Simulation summary

| Crystal | Symmetry | System | Theory | Softest optical mode frequency at q = 0 (negative if unstable) [cm⁻¹] |
|---|---|---|---|---|
| NiCdC2O6 | R-3 | under biaxial strain of +2% in the (0001) plane | SevenNet-0 (machine-learned potential) | 117.1 |